Simulation summary

Within r2SCAN, the O<sub>F</sub> defect (site 1 of 2) in monoclinic F<sub>6</sub>In<sub>2</sub>Ti (C2/m, no. 12) (1 in 18) (remark: doubtful: it includes the strain energy of another functional's geometry) is found to have a substitution energy of 1.28 eV.
Within AM05, Fe substituting for Nb in Nb3S4 (P63/m) (1 in 12) (remark: doubtful: it includes the strain energy of another functional's geometry) is found to have a substitution energy of 2.12 eV.
The Ti<sub>V</sub> defect in vanadium dioxide(R) (1 in 8) was studied in optB88-vdW (remark: doubtful: it includes the strain energy of another functional's geometry), where its substitution energy equals -1.85 eV.
Fe substituting for Al in Ta2AlC MAX phase (P63/mmc) (1 in 8) was studied in PBEsol, where its substitution energy equals 1.50 eV.